Q: What does r²SCAN give for a phosphorus atom occupying a nitrogen lattice site (site 3 of 5) in Hf3Nb4C2N5 (P1) (1 in 10)?
A: The lattice parameter a is 3.196 Å, the length of lattice vector b is 7.188 Å, the lattice constant c is 7.974 Å, the mean distance between the dopant and its 6 nearest neighbours is 2.435 Å and the ΔV_atom/V_atom is 4.000 %.

Task: estimate the r²SCAN result for a neutral missing tungsten atom (10-fold site) in W2B3 (Imm2) (25-atom cell, B-rich).
Answer: defect formation enthalpy ΔHf 1.34 eV

Task: estimate the PBEsol result for a neutral missing iodine atom (site 2 of 4) in Tl2ZnI4 (P21) (28-atom cell, from the pure elements).
Answer: defect formation enthalpy ΔHf 2.99 eV

Q: What does HSE06 give for a (110) film of Sr2PdAg (about 13 Å thick, with Cu for the outermost Ag)?
A: The calculated energy gap is 0.00 eV.

Task: estimate the OFR2 result for Sc3RuAl3Sn2 (P-62m).
Answer: average DOS within approximately ±0.4 eV of the Fermi level 0.314 states/eV per atom

Task: estimate the PET-OMAD-S (machine-learned potential) result for PtZnIn (F-43m).
Answer: isotropic shear modulus μ (Hill approximation) 17.92 GPa, Young's modulus (Voigt–Reuss–Hill average) 50.81 GPa, second-order elastic constant C11 126.7 GPa, second-order elastic constant C12 90.27 GPa, second-order elastic constant C44 17.73 GPa and Poisson's ratio (Voigt–Reuss–Hill average) 0.417

Task: estimate the r2SCAN+rVV10 result for a nickel atom occupying an iron lattice site in FePt3 (P4/mmm) (1 in 8).
Answer: average DOS within approximately ±0.4 eV of the Fermi level 0.757 states/eV per atom, DOS spin polarization near EF 5.71 %, total magnetization of the cell 2.881 Bohr magnetons and maximum site-projected spin moment 3.600 Bohr magnetons

Q: What does TM give for Rb2LiAlH6 (110) (Fm-3m) (11.3 Å film)?
A: The valence band maximum below the vacuum level is 4.40 eV.

Task: estimate the r²SCAN result for a chlorine atom occupying a boron lattice site in Mo3B2 (P4/mbm) (1 in 12).
Answer: average DOS within approximately ±0.4 eV of the Fermi level 0.539 states/eV per atom

Task: estimate the HSE06 result for ZnSiO3 (010) (Pnc2) (3.6 Å film).
Answer: calculated energy gap 4.06 eV

Task: estimate the PBEsol result for Ti2TaCu6 (P6/mmm).
Answer: second-order elastic constant C33 303.9 GPa, second-order elastic constant C44 52.66 GPa, Poisson's ratio (Voigt–Reuss–Hill average) 0.300, longitudinal acoustic velocity (polycrystalline average) 5.391 km/s, transverse elastic wave velocity in the polycrystal 2.879 km/s and Debye temperature derived from elastic moduli 407.6 K

Q: What does LDA give for a rhodium atom occupying a copper lattice site in β-CuCNS (P63mc) (25% Rh) (remark: doubtful)?
A: The total magnetization of the cell is 0.248 Bohr magnetons and the maximum site-projected spin moment is 0.184 Bohr magnetons.